Calculated properties

Within SevenNet-0 (machine-learned potential), Si [P43212] is found to have a stiffness matrix element C44 of 19.00 GPa, a Poisson's ratio (Voigt–Reuss–Hill average) of 0.325, a calculated Vickers hardness (empirical relation) of 2.780 GPa, an isotropic aggregate VP of 5.309 km/s, a polycrystalline shear wave velocity of 2.702 km/s and a Debye temperature from elastic constants of 340.9 K. Experimentally, Si (Fd-3m) has a longitudinal speed of sound of 8429 m/s, a transverse speed of sound of 5.84 km/s (approximate, anisotropic) and a Debye temperature of 645 K (single crystal, 280 K). Experimentally, Si (cubic, Fd-3m) has a Poisson's ratio of 0.28 and a Knoop hardness of 1150 kgf/mm² (298 K).
MgZrHg [P4/nmm] (on the lattice of MgZrZn) was studied in PET-MAD-S 1.6 (machine-learned potential) (remark: doubtful: it relaxed to a cell whose proportions differ from the given one's by over 8%), where its stiffness matrix element C44 equals 73.67 GPa, its Poisson's ratio (Voigt–Reuss–Hill average) equals 0.377, its isotropic aggregate VP equals 3.872 km/s, its polycrystalline shear wave velocity equals 1.722 km/s and its Debye temperature from elastic constants equals 214.3 K.
Within SevenNet-0 (machine-learned potential), Ba2CuH6 [I4/mmm] is found to have a stiffness matrix element C44 of 19.90 GPa, a Poisson's ratio (Voigt–Reuss–Hill average) of 0.334, an isotropic aggregate VP of 3.635 km/s, a polycrystalline shear wave velocity of 1.815 km/s and a Debye temperature from elastic constants of 252.6 K.
BaCo2Si [P63/mmc] was studied in r2SCAN (remark: doubtful), where its stiffness matrix element C44 equals 8.51 GPa, its Poisson's ratio (Voigt–Reuss–Hill average) equals 0.329, its isotropic aggregate VP equals 4.631 km/s, its polycrystalline shear wave velocity equals 2.337 km/s and its Debye temperature from elastic constants equals 283.5 K.
FeCu2Ga3 [P4/mmm] was studied in PET-OMat-S (machine-learned potential), where its stiffness matrix element C44 equals 53.57 GPa, its Poisson's ratio (Voigt–Reuss–Hill average) equals 0.364, its isotropic aggregate VP equals 4.482 km/s, its polycrystalline shear wave velocity equals 2.072 km/s and its Debye temperature from elastic constants equals 294.4 K.
Within PET-OMat-S (machine-learned potential), SrPb2Te3 [P-3m1] (in the unit cell of SrSn2Te3) is found to have a stiffness matrix element C44 of 36.31 GPa, a Poisson's ratio (Voigt–Reuss–Hill average) of 0.287, an isotropic aggregate VP of 3.157 km/s, a polycrystalline shear wave velocity of 1.725 km/s and a Debye temperature from elastic constants of 175.3 K.
AgScS2 [P3m1] was studied in PET-OMat-S (machine-learned potential), where its stiffness matrix element C44 equals 14.65 GPa, its Poisson's ratio (Voigt–Reuss–Hill average) equals 0.359, its isotropic aggregate VP equals 4.763 km/s, its polycrystalline shear wave velocity equals 2.235 km/s and its Debye temperature from elastic constants equals 270.8 K.
Within Stillinger-Weber (force field), Hg3Zn2S5 [R3m] is found to have a stiffness matrix element C44 of 23.14 GPa, a Poisson's ratio (Voigt–Reuss–Hill average) of 0.350, an isotropic aggregate VP of 4.298 km/s, a polycrystalline shear wave velocity of 2.063 km/s and a Debye temperature from elastic constants of 243.3 K.
Within MACE-MPA-0+D3(BJ) (machine-learned potential), BaBi2O4 [R-3m] is found to have a stiffness matrix element C44 of 9.50 GPa and a Poisson's ratio (Voigt–Reuss–Hill average) of 0.393.
Within HSE06, Heusler Co2FeIn is found to have a stiffness matrix element C44 of 90.29 GPa, a maximum spin magnetic moment on a single atom of 3.375 μ_B, a Poisson's ratio (Voigt–Reuss–Hill average) of 0.241, an isotropic aggregate VP of 4.908 km/s, a polycrystalline shear wave velocity of 2.868 km/s and a Debye temperature from elastic constants of 390.0 K.
ScZrCoZn [P4mm] was studied in MACE-MPA-0 (machine-learned potential), where its stiffness matrix element C44 equals 38.14 GPa, its Poisson's ratio (Voigt–Reuss–Hill average) equals 0.325, its isotropic aggregate VP equals 4.645 km/s, its polycrystalline shear wave velocity equals 2.366 km/s and its Debye temperature from elastic constants equals 305.8 K.
Within PET-OMat-S (machine-learned potential), Y5CoLi4 [P4/mmm] is found to have a stiffness matrix element C44 of 24.04 GPa, a Poisson's ratio (Voigt–Reuss–Hill average) of 0.291, an isotropic aggregate VP of 4.046 km/s, a polycrystalline shear wave velocity of 2.198 km/s and a Debye temperature from elastic constants of 252.9 K.
Within SevenNet-l3i5 (machine-learned potential), ordered FeGa0.2Al0.8 [P4/mmm] is found to have a stiffness matrix element C44 of 130.2 GPa, a Poisson's ratio (Voigt–Reuss–Hill average) of 0.292, an isotropic aggregate VP of 6.829 km/s, a polycrystalline shear wave velocity of 3.699 km/s and a Debye temperature from elastic constants of 538.2 K.
Within PET-OMat-S (machine-learned potential), NbTiMoCo [P4mm] is found to have a stiffness matrix element C44 of 30.95 GPa, a Poisson's ratio (Voigt–Reuss–Hill average) of 0.375, an isotropic aggregate VP of 5.447 km/s, a polycrystalline shear wave velocity of 2.438 km/s and a Debye temperature from elastic constants of 330.7 K.
Within PET-OMat-S (machine-learned potential), CsZn4Sb2As [P4/mmm] is found to have a stiffness matrix element C44 of 11.09 GPa, a Poisson's ratio (Voigt–Reuss–Hill average) of 0.296, an isotropic aggregate VP of 2.732 km/s, a polycrystalline shear wave velocity of 1.470 km/s and a Debye temperature from elastic constants of 161.7 K.
Cu2CdO4 [I41/a] was studied in MACE-MPA-0 (machine-learned potential), where its stiffness matrix element C44 equals 44.66 GPa, its Poisson's ratio (Voigt–Reuss–Hill average) equals 0.343, its isotropic aggregate VP equals 5.183 km/s, its polycrystalline shear wave velocity equals 2.537 km/s and its Debye temperature from elastic constants equals 378.6 K.